Simulation summary

Q: What does r2SCAN give for a phosphorus–carbon defect pair (PSi–CSi) in alpha-quartz silica (charge +1, C1 symmetry, atom: the defect's P, with 4 O as neighbours)?
A: The largest eigenvalue of the on-site force-constant matrix (all other atoms held fixed) is 89.3 eV/Å², the middle eigenvalue of the on-site force-constant matrix with all other atoms held fixed is 53.1 eV/Å² and the on-site force constant along the softest direction (all other atoms fixed) is 52.0 eV/Å².